- B-substituted wurtzite GaN (8.33% cation-site substitution), (0001) film at +3% biaxial strain, one quasi-random Ga44B4N48 cell, single domain: r2SCAN (remark: not checked against measurements) e33 piezoelectric coefficient 1.03 C/m², e31 piezoelectric coefficient -0.05 C/m², e15 piezoelectric coefficient 0.01 C/m², e31,f -0.30 C/m²
- HfO2:Ba (Pca2₁, 9.38% cation-site substitution, 4.69% of O sites vacant for charge balance), stress-free, one quasi-random Hf29Ba3O61 cell, single domain, axis 1 the long one and 3 along the polarization as counted from fluorite: HSE06 (remark: not checked against measurements; a more distorted form of the stress-free polar phase is lower) e33 piezoelectric coefficient -1.92 C/m², e31 piezoelectric coefficient -2.39 C/m², e32 piezoelectric coefficient -1.97 C/m², e15 piezoelectric coefficient -0.42 C/m², e24 piezoelectric coefficient 0.24 C/m²
- wurtzite ZnO with Cd on 16.7% of the cation sites, stress-free, one quasi-random Zn40Cd8O48 cell, single domain: HSE06 (remark: not checked against measurements) e33 piezoelectric coefficient 1.21 C/m², e31 piezoelectric coefficient -0.57 C/m², e15 piezoelectric coefficient -0.44 C/m², e31,f -1.20 C/m²
- Gd-substituted wurtzite AlN (33.3% cation-site substitution), (0001) film at -1% biaxial strain, one quasi-random Al32Gd16N48 cell, single domain: PBEsol (remark: not checked against measurements) e33 piezoelectric coefficient 1.68 C/m², e31 piezoelectric coefficient -0.81 C/m², e15 piezoelectric coefficient -0.54 C/m², e31,f -1.68 C/m²
- wurtzite Al0.75Sc0.25N with Zn on 8.33% of the cation sites and Zr on 8.33% of the cation sites, stress-free, one quasi-random Al28Sc12Zr4Zn4N48 cell, single domain: r2SCAN (remark: not checked against measurements) e33 piezoelectric coefficient 2.49 C/m², e31 piezoelectric coefficient -0.68 C/m², e15 piezoelectric coefficient -0.27 C/m², e31,f -2.22 C/m²
- wurtzite AlN with Gd on 33.3% of the cation sites, stress-free, one quasi-random Al32Gd16N48 cell, single domain: PBEsol (remark: not checked against measurements) e33 piezoelectric coefficient 1.93 C/m², e31 piezoelectric coefficient -0.77 C/m², e15 piezoelectric coefficient -0.45 C/m², e31,f -1.80 C/m²
- Hf0.5Zr0.5O2:Ca (Pca2₁, 6.25% cation-site substitution, 3.12% of O sites vacant for charge balance), (001) film at 0% biaxial strain, one quasi-random Hf15Zr15Ca2O62 cell, single domain, axis 1 the long one and 3 along the polarization as counted from fluorite: LDA (remark: not checked against measurements) e33 piezoelectric coefficient -1.30 C/m², e31 piezoelectric coefficient -0.46 C/m², e32 piezoelectric coefficient -1.46 C/m², e15 piezoelectric coefficient -0.04 C/m², e24 piezoelectric coefficient 0.67 C/m²
- wurtzite AlN co-doped with Zn (16.7% of cation sites) and Zr (16.7% of cation sites), stress-free, one quasi-random Al32Zn8Zr8N48 cell, single domain: HSE06 (remark: not checked against measurements) e33 piezoelectric coefficient 2.10 C/m², e31 piezoelectric coefficient -0.66 C/m², e15 piezoelectric coefficient -0.31 C/m², e31,f -1.65 C/m²